{"compound": "Mg4Mo2O9", "space_group": "C2/c", "method": "r2SCAN+U", "formation energy [eV/atom]": -2.55}
{"compound": "cubic Co3Mn", "space_group": "Fm-3m", "method": "r²SCAN", "formation energy [eV/atom]": -0.10}
{"compound": "orthorhombic Ni3Zr2", "space_group": "Fdd2", "method": "r²SCAN", "formation energy [eV/atom]": -0.40}
{"compound": "monoclinic Zn3AgSc6", "space_group": "P21/m", "method": "r²SCAN", "formation energy [eV/atom]": -0.25}
{"compound": "orthorhombic Cu3Pd13", "space_group": "Amm2", "method": "r²SCAN", "formation energy [eV/atom]": -0.03}
{"compound": "trigonal Tl2IrLiH6", "space_group": "P-3m1", "method": "r²SCAN", "formation energy [eV/atom]": -0.17}
{"compound": "monoclinic Pu2YNa3Te6", "space_group": "C2/m", "method": "r2SCAN+rVV10", "formation energy [eV/atom]": -1.44}
{"compound": "MgV(CO3)2", "space_group": "R-3", "method": "r2SCAN+U", "formation energy [eV/atom]": -2.10}
{"compound": "tetragonal Al9CuSc2", "space_group": "P4/mmm", "method": "r²SCAN", "formation energy [eV/atom]": -0.30}
{"compound": "CuZnI3", "space_group": "P-1", "method": "r2SCAN+rVV10", "formation energy [eV/atom]": -0.42}
{"compound": "TiV6Mo2", "space_group": "C2/m", "method": "r²SCAN", "formation energy [eV/atom]": -0.05}
{"compound": "trigonal VCaNaCl6", "space_group": "P-31c", "method": "r2SCAN+U+rVV10", "formation energy [eV/atom]": -2.03}
{"compound": "YPd5Sn", "space_group": "P4/mmm", "method": "r²SCAN", "formation energy [eV/atom]": -0.71}
{"compound": "orthorhombic ThGd2P3", "space_group": "Immm", "method": "r²SCAN", "formation energy [eV/atom]": -1.80}
{"compound": "cubic PtPdTiMg", "space_group": "F-43m", "method": "r²SCAN", "formation energy [eV/atom]": -0.80}
{"compound": "Pb2PtCl6", "space_group": "P21/c", "method": "r2SCAN+rVV10", "formation energy [eV/atom]": -1.16}